Simulation summary

1. Sc5In3N8 (space group Fmm2), neutral N vacancy (site 2 of 4), 32-atom cell, from the pure elements: PET-OMat-S (machine-learned potential) formation energy E_f 2.54 eV
2. TaOsSb (space group F-43m): GGA-PBEsol elastic constant C44 82.61 GPa, Poisson's ratio (Hill) 0.329, vL (polycrystal) 4.727 km s⁻¹, speed of sound (shear waves, polycrystal) 2.389 km s⁻¹, Debye temperature (elastic) 296.1 K